Compound & Space group & Theory & E_above_hull [meV/atom] & Mass density [g/cm³] \\
\hline
NaCaCoF6 (sodium calcium cobalt fluoride) & C2 & r2SCAN+U & 20 & 3.21 \\